DFT results

1. 4H-SiC [P6_3mc], carbon–silicon divacancy (Vac_C–Vac_Si), 4H polytype, charge -1, spin 1/2, on the quasi-cubic site of C and the quasi-cubic site of Si, about Cs symmetry, nucleus: C with 3 Si at 1.82 to 1.84 Å, with the most spin: r²SCAN on HSE06 geometries (remark: in a test radical the isotropic part was over 25% off the all-electron value) isotropic ¹³C hyperfine coupling a 152 MHz, axial ¹³C hyperfine coupling b (A∥ = a + 2b) 54.4 MHz
2. tetragonal (P42/nmc) Hf0.5Zr0.5O2 with Al on 6.25% of the cation sites and compensating vacancies on 1.56% of the O sites, clamped to the polar phase's (111) plane at -2% biaxial strain, in its own lowest orientation, one quasi-random Hf15Zr15Al2O63 cell: HSE06 on r²SCAN+rVV10 geometries (remark: not checked against measurements; the polar phase is strongly distorted; the tetragonal cell is distorted, and is tetragonal only on average) highest filled level relative to the polar Pca21 film's (aligned at the anions) -0.11 eV, lowest empty level relative to the polar Pca21 film's (aligned at the anions) 0.26 eV